DFT results

crystal & case & functional & remark & Ead (negative values indicate attraction to the surface) [eV] \\
\hline
adsorbed C2H6 on bare Mo(110) & molecular adsorption, coverage 0.89 nm⁻² & vdW-DF2 & the same calculation in r2SCAN+rVV10 missed its lab check & -0.20 \\